compound; space group; system; method; remark; result
Ag2CdSnSeS3; Cm, no. 8; (001) facet; r2SCAN+rVV10; may be polar; surface energy per unit area 1.0 J m⁻²
Lu3TaO7; P-1, no. 2; -; DFT-HSE06; -; theoretical energy band gap 4.9 eV
Zn17Zr18N36; P3m1, no. 156; -; DFT-r2SCAN; -; enthalpy of formation -1.1 eV/atom
NaScSiO4; Pnma, no. 62; (010) facet; DFT-r2SCAN; -; surface energy per unit area 0.9 J m⁻²
Al3MoO6; R3, no. 146; (0001) facet; r2SCAN+U; -; surface energy per unit area 1.5 J m⁻²
ZnPt17S36; P2/m, no. 10; -; HSE06+D3; -; volume per atom 17 Å³/atom
CuBe2AlS4; I-4, no. 82; -; DFT-r2SCAN; -; net magnetization 0.0 μB per atom
Au3GaAl8; I4/mmm, no. 139; -; DFT-r2SCAN; -; net magnetization 0.0 μB per atom